Simulation summary

## LaSi2NbO8 [I-4m2, tetragonal]
MACE-MPA-0 (machine-learned potential) results
lowest optical phonon at the zone centre (negative if imaginary): 103.1 cm⁻¹

## GeSiO4 [P21/c], (010) surface, 4.3 Å film
PBE+D3(BJ) results
ionization energy: 8.75 eV

## Ta2Nb2AsP3 [C2, monoclinic], W(Ta) center (site 2 of 2), substitution level 1/8
DFT-LDA results
substitution energy: 1.04 eV

## In4GaP4As [Cm, monoclinic]
PET-OMat-S+D3(BJ) (machine-learned potential) results
shear modulus (Hill average): 32.29 GPa
Young's modulus (Hill average): 83.00 GPa
Poisson's ratio (Hill average): 0.285
Vickers hardness (empirical estimate): 4.876 GPa
longitudinal speed of sound in a polycrystal: 4.708 km/s
transverse speed of sound in a polycrystal: 2.581 km/s

## HfSSe, nanosheet
DFT-LDA results
lattice constant a: 3.626 Å
lattice constant b: 18.83 Å
height between the outermost atoms: 3.164 Å

## BaMoS4 [I41/a], (001) surface, 8.1 Å film
PET-OMat-S (machine-learned potential) results
surface energy: 0.11 J/m2

## FePd [R-3m], (11-20) surface, 8.2 Å film
DFT (PBE) results
density of states within about 0.2 eV of the Fermi level: 0.891 states/eV per atom
spin polarisation near the Fermi level: -65.32 %
largest spin moment on one atom: 3.063 μB

## half-Heusler TaFeSb [F-43m, cubic], neutral Sb(Fe) center, calculated in a cell of 24 atoms
r2SCAN meta-GGA results
remark: doubtful
net spin moment of the cell: 0.250 μB
largest spin moment on one atom: 0.159 μB

## 4H-CdI2 [P63mc], sheet, 1 layer
PET-OMat-S+D3(BJ) (machine-learned potential) results
cleavage energy: 0.21 J/m2

## HfZrTiN3 [Fmm2]
RPBE results
density of states within about 0.4 eV of the Fermi level: 0.369 states/eV per atom

## YTaO4 [P21, monoclinic], (100) surface plane, t_film = 15.3 Å
DFT (PBEsol) results
surface energy: 1.23 J/m2

## Mn2TiSnO6 [R3, rhombohedral], Bi(Ti) center, substitution level 1/4
DFT (PBE) results
substitution energy: 6.15 eV

## In2AlGaO6 [R3, rhombohedral]
DFT (PBE) results
transverse speed of sound in a polycrystal: 3.508 km/s
elastic Debye temperature: 521.2 K

## Si8GeCSn6 [Cm, monoclinic]
PET-MAD-S 1.6 (machine-learned potential) results
remark: doubtful: the cell and its end members may not have kept one structure
energy of mixing from Si4GeSn3 and Si4CSn3 in the Pm structure: 57.51 meV/atom

## Ca3BN3 [P4/mmm, tetragonal], (110) surface plane, t_film = 12.5 Å
DFT (PBEsol) results
mean distance to the nearest neighbour: 1.885 Å
distance between the film's outermost nuclei: 10.01 Å
shortest distance between two atoms: 1.353 Å

## CdGeI4 [Pm, monoclinic]
PBE+D3(BJ) results
lattice constant a: 7.296 Å
lattice constant b: 4.235 Å
lattice constant c: 20.59 Å
density: 5.422 g/cm³
mean distance to the nearest neighbour: 3.001 Å
β of the conventional cell: 90.08 °

## In2Sc4AlN7 [Imm2]
DFT (PBE) results
energy of formation: -1.09 eV/atom

## SnSSe, F(S) center in a sheet, F doping level: 8.33%
PBE+D3(BJ) results
remark: doubtful
work function: 5.19 eV

## Si2CGe [Cm, monoclinic], (010) surface plane, t_film = 5.1 Å
DFT (PBEsol) results
density of states within about 0.2 eV of the Fermi level: 0.399 states/eV per atom

## Sb4S3Se3 [P21/m]
PBE+D3(BJ) results
shear modulus (Hill average): 16.96 GPa
Young's modulus (Hill average): 43.31 GPa
Poisson's ratio (Hill average): 0.277

## GeSSe [P3m1], sheet, 3 layers
HSE06 hybrid DFT results
remark: doubtful: the step to a band edge, which was taken from another method's bands, may not hold here
electron affinity: 5.38 eV

## ScGaO3 [C2/m, monoclinic], (001) surface plane, t_film = 17.6 Å
DFT (PBE) results
electron affinity: 4.04 eV

## MgZnO2 [Cmmm], neutral Mg vacancy, 32-atom cell
DFT (PBE) results
mean outward shift of the defect site's first shell of neighbours: 0.233 Å
largest shift of a host atom: 0.301 Å

## SnGe3Si8 [P3m1], neutral Ge vacancy (site 2 of 3), 36-atom cell, from the pure elements
rSCAN results
remark: doubtful: it includes the strain energy of another functional's geometry
defect formation energy: 3.71 eV